Compound & Space group & Case & Functional & Remark & Result \\
\hline
a free-standing (101) film of 8 cation layers cut from polar orthorhombic (Pca21) HfO2 & - & polar axis c, with 3 NH3 taken up on each face per 36 Å² cell & r2SCAN+rVV10 & not checked against measurements; it may have no barrier to the lower form; only metastable & mean cation Bader charge QB in cation layer 7 from the positively polarised surface 2.66 e; mean cation Bader charge QB in cation layer 8 from the positively polarised surface 2.62 e \\
amorphous ternary oxide containing gallium and zinc in a mole ratio of 2 to 1 & - & O atom (bonded to 2 Ga and 1 Zn; 2.86 Å from the defect) at interstitial H (charge -1; as H on metal; nearest metals Ga at 1.6 Å, Ga at 1.9 Å, Ga at 2.6 Å, Zn at 2.7 Å and Zn at 3.2 Å) & r2SCAN & not checked against measurements; a learned potential made the glass; usually not the lowest form at this charge; without the cell's charged background, about 0.2 eV higher per unit of positive charge; with the core hole its sign may differ & O 1s XPS binding energy shift (initial-state approximation) referenced to the mean of all O sites in the defect-free film 0.31 eV; O 1s binding energy shift in the initial-state approximation, relative to the same atom without the defect 0.04 eV \\
Cu & Fm-3m & substitutional B & LAK + defect scattering theory & - & dρ_0/dc (c → 0) 2.92 μΩ cm per at.% \\
amorphous In-Ga-Zn oxide (In:Ga:Zn = 4:1:1) & - & In atom (bonded to 5 O at 2.01 to 2.24 Å), defect-free, quenched sample 3 & HSE06 on r2SCAN geometries & such values missed their lab check, which had only other elements; a learned potential made the glass & ¹¹⁵In nuclear quadrupole coupling constant (C_Q) -411 MHz \\
bare RuAl(110) & - & surface Ru atom (bonded to 6 Al and 4 Ru, and to 2 C of the adsorbate; 0.1 Å above the adsorbate-free surface's top heavy atom) beside intact adsorbed acetylacetone (enol), coverage 1.00 per nm² & PBEsol ΔSCF on r2SCAN+rVV10 geometries & its lab check passed, but had no case like this; its calibration, in a metal, may not carry over & Ru 3d5/2 BE (vs. EF, one-point calibration to experiment) 278.88 eV \\
LiNbO3 & R3c & LiNbO3-type phase, stretched in the [10-11] direction under uniaxial stress conditions & r2SCAN & past the first instability in r2SCAN & true tensile stress σ at ε = 9.4% 10.5 GPa \\
adatom of silicon on the Si-terminated (011) facet of RhSi in the MnP structure & - & ideal surface with the energetically preferred termination & RPBE & the same calculation in r2SCAN missed its lab check on pure metals' adatoms & migration barrier parallel to [100] 1.23 eV; effective diffusion barrier along [100], formation energy plus migration barrier, stoichiometric crystal at 300 °C 1.68 eV; hopping barrier across [100] 0.70 eV; diffusion activation energy normal to [100], including the defect formation energy, for the stoichiometric crystal at 300 °C 1.16 eV \\
gas-phase dissociation HfCp(OH)⁻ → Hf(OH)⁻ + Cp & - & - & ωB97M-V//ωB97X-D3(BJ) & not checked against measurements; an electronic state is unsure & energy of dissociation at 0 K 4.66 eV \\
bare Mo(110) & - & reaction Al(iBu)3 → C12H26Al* + H* (by C-H scission; Al(iBu)3 = triisobutylaluminium), 1.54 nm² cell & rev-vdW-DF2//r2SCAN+rVV10 & not checked against measurements & ΔE_rxn (separated reactants → adsorbed products, surface annealed) -2.89 eV \\
gas-phase reaction Mo(EtCp)2H2 + NH3 → Mo(EtCp)H2(NH2) + EtCpH & - & - & transition-state theory on r2SCAN-D4//PBE0-D3(BJ) & not checked against measurements; the saddle lies below the separated products; the barrier from the reactants' complex may be much higher & log10 k_eff (s⁻¹) per molecule at 100 Pa co-reactant pressure and 200 °C -16.6; log10 k_eff (s⁻¹) per molecule at 100 Pa co-reactant pressure and 300 °C -13.3; log10 k_eff (s⁻¹) per molecule at 100 Pa co-reactant pressure and 400 °C -11.0 \\
pair of neutral Be and Ta atoms in vacuum & - & lowest state found, referenced to the free atoms & scalar-relativistic CCSD(T) & not checked against measurements & interaction energy at a separation of 0.15 Å 8659.9 eV; interaction energy at a separation of 0.2 Å 4772.3 eV; interaction energy at a separation of 0.25 Å 2890.0 eV; interaction energy at a separation of 0.3 Å 1882.3 eV; interaction energy at a separation of 0.35 Å 1282.5 eV; interaction energy at a separation of 0.4 Å 896.9 eV \\
gas-phase dissociation GeMe3(SiCl3)⁻ → GeMe2(SiCl3)⁻ + CH3 & - & - & ωB97M-V//ωB97X-D3(BJ) & not checked against measurements & energy of dissociation at 0 K 1.38 eV \\